Simulation summary

r2SCAN with HSE06 band edges gives a titanium dopant on a tantalum site in Ca4Ta2O9 (space group P2_1/c, No. 14) (site 4e at 0.33 0.51 0.16, in the growth that favours it most) a defect formation enthalpy with the Fermi energy at midgap of 0.00 eV. r2SCAN with HSE06 band edges predicts that an aluminum dopant on a tin site in AgSnO(AsO4) (space group C2/c, No. 15) (in equilibrium with the phases into which the crystal would decompose) (remark: further charges may be stable) has a defect formation enthalpy with the Fermi energy at midgap of 1.14 eV. r2SCAN with HSE06 band edges gives an antimony dopant on a germanium site in Ge(SeO3)2 (space group Pa-3, No. 205) (in the growth that favours it most) (remark: further charges may be stable) a defect formation enthalpy with the Fermi energy at midgap of -0.05 eV. r2SCAN with HSE06 band edges gives W on Nb's site in GeNb2O6 (space group Cc) (site 4a at 0.33 0.26 0.02, in the growth that favours it most) (remark: further charges may be stable) a defect formation enthalpy with the Fermi energy at midgap of -0.06 eV. r2SCAN with HSE06 band edges predicts that a substitutional gadolinium atom in Si (in the growth that favours it most) has a defect formation enthalpy with the Fermi energy at midgap of 4.36 eV. r2SCAN with HSE06 band edges predicts that a praseodymium dopant on a barium site in Ba2(BO3)Br (space group P-3m1, No. 164) (site 2d at 1/3 2/3 0.07, in the growth that favours it most) (remark: further charges may be stable) has a defect formation enthalpy with the Fermi energy at midgap of -0.29 eV. r2SCAN with HSE06 band edges gives a nitrogen-on-oxygen antisite defect in Ba3ZnON2 (space group P4/mmm, No. 123) (in the growth that favours it most) a defect formation enthalpy with the Fermi energy at midgap of 0.61 eV. r2SCAN with HSE06 band edges gives an oxygen dopant on a nitrogen site in Hf3N4 (space group C2/m, No. 12) (site 4i at 0.15 0 0.34, in the growth that favours it most) (remark: further charges may be stable) a defect formation enthalpy with the Fermi energy at midgap of -0.79 eV.